CoGaSn (#216), temperature: 1600 by PET-MAD, by classical dynamics at 300 K -> linear thermal expansion at 300 K in dynamics under a universal potential 17.1 10⁻⁶/K
Nb3AlC (#63), temperature: 1600 by PET-MAD, by classical dynamics at 300 K -> linear thermal expansion at 300 K in dynamics under a universal potential 8.2 10⁻⁶/K